Computed values

According to r²SCAN+rVV10, the (100) surface of cubic SrZrO3 (space group Pm-3m) has a surface energy γ of 1.35 J/m2.

According to r2SCAN, GdNi$_{2}$Zn$_{3}$(11-20) (space group P6/mmm) has a surface energy γ of 1.47 J/m2.